Computed values

When an O atom (bonded to 1 In and 2 Zn; 3.00 Å from the defect) at an O vacancy holding one H (charge +1; as H on metal; the missing O was bonded to 2 Ga and 1 Zn; nearest metals Ga at 1.8 Å, Zn at 2.0 Å, Ga at 2.7 Å, Zn at 3.1 Å and Zn at 3.6 Å) in underdense amorphous InGaZnO₄ of density 5.24 g/cm³ is calculated with HSE06 on r2SCAN geometries (remark: such values missed their lab check; a learned potential made the glass), the quadrupole coupling C_Q of ¹⁷O is 5.02 MHz.
When the first transition state in the aqueous oxidation of the Ge-Si bond of Ge(OSiH3)2(SiH3)-SiH3 (a cluster model of SiGe under its native oxide) by HO2⁻ (3 further explicit waters, etchant at 1 mol/L, multistep oxidation; at this point: Si-O forms) is calculated with B3LYP-D4/C-PCM, the Ge-Si distance (bond to the leaving group) is 2.399 Å and the magnitude of the imaginary frequency is 65 cm-1.